SbTe5 (space group R-3m), element: Te by DFT-r2SCAN => average screening-induced shift of the tellurium 3d5/2 level -0.07 eV
AlIrY2H12 (space group I-42d, tetragonal) by DFT-r2SCAN => formation energy per atom -0.44 eV per atom
PbGe2O6 (space group P-31m, trigonal) by DD-r2SCANH with spin-orbit coupling => computed bandgap energy 2.27 eV
WSr3O6 (space group P43, tetragonal) by r2SCAN+U => net magnetic moment μ 0.00 μ_B/atom
CsScSe2 (space group R-3m), temperature: 600, bands: hse06, doping: 21 by Boltzmann transport at a constant relaxation time (r2SCAN's bands fitted to HSE06's, with spin-orbit coupling) => thermopower at 600 K for electron doping of 10²¹ cm⁻³ within the constant scattering time approximation -81 μV K⁻¹, electron conductivity effective mass at n = 10²¹ cm⁻³ and 600 K 0.64 m0, Fermi surface complexity factor at an electron concentration of 10²¹ cm⁻³ and 600 K 3.2, power factor S²σ at optimal electron doping at 600 K for a relaxation time of 10 fs 32.5 μW/(cm K²), doping-optimised n-type power factor along the most favourable axis at 600 K for a 10 fs scattering time 38.0 μW/(cm K²), n-type PF_best/PF_worst at 600 K and the optimal doping for the best axis 1.8
VKO2 (space group C2/m, monoclinic) by r2SCAN+U => density 4.10 g cm⁻³, signed distance to the hull of all other phases (positive above) 34 meV/atom
Hg3SeS2 (space group P42/mnm, tetragonal) by r2SCAN+rVV10 => net magnetic moment μ 0.00 μ_B/atom
SnCdHgS4 (space group I-4, tetragonal) by r2SCAN+rVV10 => K0 36 GPa
rhombohedral TiBaO3 by DFT-HSE06 => computed Eg (direct) 4.35 eV; vs measured: TiBaO3 (tetragonal, P4mm): smallest direct gap 3.05 eV (single crystal, 298 K, from k^2 extrapolation, optical absorption edge)
NaBa2CaHf3TaO12 (space group P1) by DFT-r2SCAN => K0 143 GPa
BiSr2I (space group Fd-3m, cubic) by r2SCAN+rVV10 => density 5.25 g cm⁻³, signed distance to the hull of all other phases (positive above) 16 meV/atom, cohesive energy Ec 3.44 eV per atom
Sn3TeSe2 (space group Pnma) by r2SCAN+rVV10 => density 6.12 g cm⁻³, signed distance to the hull of all other phases (positive above) 17 meV/atom
AlSnF5 (space group P21) by TASK => computed direct–fundamental bandgap difference (TASK) 0.03 eV
Nb2Bi2Li2O9 (space group P-3c1, trigonal) by HSEsol => net magnetic moment μ 0.00 μ_B/atom
Na3SbSe3 (space group P213, cubic) by r2SCAN+rVV10 => K0 24 GPa
As2SeS2 (space group Pmn21, orthorhombic) by DD-r2SCANH with spin-orbit coupling => computed bandgap energy 3.02 eV; vs measured: As2SeS2 (amorphous): optical gap 2.1 eV
Mg2Si5As8 (space group P-4) by DFT-HSE06 => computed bandgap energy 0.20 eV
FeTlS2 (space group C2/m, monoclinic) by DFT-HSE06 => computed bandgap energy 2.30 eV
AlScSe3 (space group R3m, rhombohedral), temperature: 300 by Boltzmann equation in PET-MAD, on a structure that the potential relaxed and DFT didn't => relative weight of the Wigner coherence term in κ_lat at 300 K (BTE with an ML interatomic potential) 0.00 %, 4-phonon scattering normalised by total scattering for heat-transporting modes at 300 K (phonon Boltzmann equation, MLFF) 5.0 %, Λ50 at 300 K (phonon BTE, MLIP) 59.2 nm, lattice thermal conductivity along the a axis at 300 K from the Boltzmann transport equation with a machine learning interatomic potential 16.16 W m-1 K-1, MLIP-BTE κl ∥ b at 300 K 16.16 W m-1 K-1, κL,c(300 K) from MLIP + phonon BTE 2.16 W m-1 K-1
AlGe2Si2As(10-13) (space group P3m1, trigonal) by DFT-r2SCAN => E_surf 1.28 J/m2
TiNiSm2O6 (space group P21/c, monoclinic) by r2SCAN+U => formation energy per atom -3.22 eV per atom
ordered HgW1.5Mo0.5Se4 (space group P-3m1, trigonal), temperature: 300 by Boltzmann equation in r2SCAN+rVV10 => isotropic average of the lattice thermal conductivity tensor at 300 K (Boltzmann transport, r2SCAN meta-GGA) 7.56 W m-1 K-1, 300 K lattice thermal conductivity (LTC) in the lowest-κ direction from r2SCAN Boltzmann transport calculations 0.20 W m-1 K-1, lattice thermal conductivity anisotropy ratio κ_max/κ_min at 300 K (BTE, r2SCAN) 56.97, mean phonon Γ/ω at 300 K (r2SCAN BTE) 4.80 %, coherence fraction κC/(κP + κC) at 300 K from r2SCAN BTE calculations 3.00 %
Mo8O15N (space group P1, triclinic) by r2SCAN, for the best-conducting or the mean polarisation (remark: above a zero of ε1 at 2.05 eV that is too damped to count) => energy of the lowest-lying plasmon mode for the most conducting or the mean polarization 11.36 eV
Cs6SBr(11-2) (space group C2/m, monoclinic) by r2SCAN+rVV10 => E_surf 0.14 J/m2